DFT results

1. Si dangling bond back-bonded to three O atoms near the Si(001)/SiO₂ interface, model 3, 3.6 Å into the amorphous SiO2 from interface 2, total charge 0, reaction: Si-H + NH3 → Si-NH2 + H2: r²SCAN+rVV10 + transition-state theory with a kT/h prefactor (remark: one path at one site in one model; the products have a lower arrangement; not checked against measurements) log10 of the zero-point-corrected reverse rate per second (at 125 °C) -8.5, log10 of the zero-point-corrected reverse rate per second (at 400 °C) 0.5